r²SCAN with spin–orbit coupling run on LuHCl in R-3m, r2SCAN-optimized geometry (remark: without dispersion, so weakly bound layers or chains may lie too far apart) finished: product ρλ of resistivity and mean free path (constant mean free path, along a) = 55.5 ×10⁻¹⁶ Ω m², product ρλ of resistivity and mean free path (constant mean free path, along c) = 1320 ×10⁻¹⁶ Ω m², product ρλ of resistivity and mean free path (constant mean free path, from the conductivity's mean over directions) = 81.6 ×10⁻¹⁶ Ω m²
LAK run on BaAg2Sn2 in I4/mmm, r2SCAN-optimized geometry finished: product ρλ of resistivity and mean free path (constant mean free path, along a) = 19.2 ×10⁻¹⁶ Ω m², product ρλ of resistivity and mean free path (constant mean free path, along c) = 13.0 ×10⁻¹⁶ Ω m², product ρλ of resistivity and mean free path (constant mean free path, from the conductivity's mean over directions) = 16.6 ×10⁻¹⁶ Ω m²